Computed values

mBEEF predicts that hafnium aluminum nitride (Hf$_6$AlN) (R$\bar{3}$) has a density of states within about 0.2 eV of the Fermi level of 0.776 states/eV per atom.
MS0 gives intermetallic ScPd$_2$Sn (P6$_3$/mmc) a density of states within about 0.2 eV of the Fermi level of 0.454 states/eV per atom.